First-principles data

| Formula | Functional | Remark | Wetting angle [°] |
|---|---|---|---|
| Au(111) on a B-terminated aluminium diboride-structured VB2(0001) substrate | r2SCAN+rVV10 | the work of adhesion missed its lab check | 32 |
| RuAl(110) on a Mo-terminated CuAl2-structured Mo2B(001) substrate | r2SCAN+rVV10 | - | 26 |
| Pt3Sn(111) on a sinoite-structured Si2N2O(110) substrate | r2SCAN+rVV10 | this method failed its lab check | 59 |
| Cr(110) on Ga-ended Ti2GaC(0001) (211 MAX structure) | r2SCAN+rVV10 | - | 73 |
| K(110) on SrO(001) (rock salt structure) | r2SCAN+rVV10 | this method failed a lab check: a work of adhesion's change between two substrates | 54 |
| Os(0001) on a Ta-terminated ε-Fe2N-structured Ta2N(10−11) substrate | r2SCAN+rVV10 | - | 53 |
| Co(0001) on C(110) (diamond structure) | r2SCAN+rVV10 | this method failed its lab check | 41 |
| Os(0001) on a V-terminated aluminium diboride-structured VB2(0001) substrate | r2SCAN+rVV10 | - | 36 |